At the rev-vdW-DF2 level, Ru(acac)2(CO)2 adsorbed on Ru(0001) precovered with 15.7 Si per nm² (1.59 nm² cell, acac: acetylacetonate) (remark: the search may have missed a lower arrangement of the layer) shows a longest C-C bond length in the adsorbate of 1.51 angstrom, a maximum Ru–O bond distance in the adsorbate of 2.08 angstrom, a maximum C–O bond distance in the adsorbate of 1.29 angstrom and a ruthenium–carbon bond length in the adsorbate of 1.86 angstrom. At the rev-vdW-DF2 level, cyclo[CH(SiCl)CHCHCHCH] adsorbed on Si-terminated TaSi2(10-12) shows a longest C-C bond length in the adsorbate of 1.55 angstrom. At the rev-vdW-DF2 level, Ti(N(CH3)2)2(NH2)Cp adsorbed on N/Ti-terminated TiN(100) (remark: some starts fell apart, so it may be short-lived) shows a longest C-C bond length in the adsorbate of 1.46 angstrom. At the rev-vdW-DF2 level, Al(hfac) adsorbed on Al-terminated θ-CuAl2(001) (hfac: hexafluoroacetylacetonate) shows a longest C-C bond length in the adsorbate of 1.52 angstrom and a maximum C–F bond distance in the adsorbate of 1.39 angstrom. At the rev-vdW-DF2 level, cyclo-[CH2CH2CH2CH2CH2] on Si-terminated Mo3Si(110) shows a longest C-C bond length in the adsorbate of 1.55 angstrom. According to rev-vdW-DF2, cyclo[CH(SiH3)CHCHCHCH](ads) on CoSi(100), Co/Si-terminated (remark: some starts fell apart, so it may be short-lived) has a longest C-C bond length in the adsorbate of 1.54 angstrom. At the rev-vdW-DF2 level, cyclo[CH(CH2CH3)CH2CH2CH2CH2] adsorbed on Mo(110) shows a longest C-C bond length in the adsorbate of 1.54 angstrom. At the rev-vdW-DF2 level, the adsorption complex of cyclo[CH(SiI2)CHCHCHCH] on the (011) plane of MnP-type RhSi terminated by Si atoms (b the shortest axis, c the longest) shows a longest C-C bond length in the adsorbate of 1.56 angstrom. According to rev-vdW-DF2, Ir(CH2CHCH) adsorbed at the (011) face of IrSi with Si termination (axis convention b < a < c) has a longest C-C bond length in the adsorbate of 1.46 angstrom. At the rev-vdW-DF2 level, Ti(cyclo[CCHCHCHCH])(CH3)2Cp adsorbed on Si-terminated TiSi(210) (axes b < c < a) shows a longest C-C bond length in the adsorbate of 1.46 angstrom. According to rev-vdW-DF2, SiH2OC(CH3)(CHC(CH3)(O)) on CoSi2(111) terminated by silicon has a longest C-C bond length in the adsorbate of 1.52 angstrom, a maximum C–O bond distance in the adsorbate of 1.45 angstrom, an oxygen–silicon bond length in the adsorbate of 1.66 angstrom and a maximum Si–H bond distance in the adsorbate of 1.80 angstrom. At the rev-vdW-DF2 level, cyclo[CH(SiCl)CHCHCHCH] adsorbed on Mo/Si-terminated tetragonal MoSi2(110) shows a longest C-C bond length in the adsorbate of 1.54 angstrom. At the rev-vdW-DF2 level, the adsorption system BH2OC(CH3)(CHC(CH3)(O)) on platinum (111) shows a longest C-C bond length in the adsorbate of 1.52 angstrom. According to rev-vdW-DF2, cyclo-CH(CH2CH3)CH2CH2CH2CH2 adsorbed on Co(0001) has a longest C-C bond length in the adsorbate of 1.55 angstrom. At the rev-vdW-DF2 level, cyclo[CH(SiI2)CHCHCHCH] adsorbed on Si-terminated ZrSi2(021) (axes c < a < b) (remark: some starts fell apart, so it may be short-lived) shows a longest C-C bond length in the adsorbate of 1.55 angstrom. According to rev-vdW-DF2, cyclo[C(CH3)CH2CH2CH2CH] adsorbed on Al/Sc-terminated Al3Sc(111) has a longest C-C bond length in the adsorbate of 1.54 angstrom.